TaWMo2S8 (Pmm2), -0.8% [001] uniaxial strain by PBE+D3(BJ) → lattice constant a 3.198 Å, lattice constant b 11.97 Å, lattice constant c 5.488 Å, density 6.425 g/cm³, mean distance to the nearest neighbour 2.408 Å, shortest distance from S to its first shell of neighbours 2.400 Å
SrS (Fm-3m), on the lattice of SrSe by r2SCAN+D3(BJ) → shear modulus (Hill average) 28.30 GPa, Young's modulus (Hill average) 65.85 GPa, elastic constant C11 72.40 GPa, elastic constant C12 12.72 GPa, elastic constant C44 27.31 GPa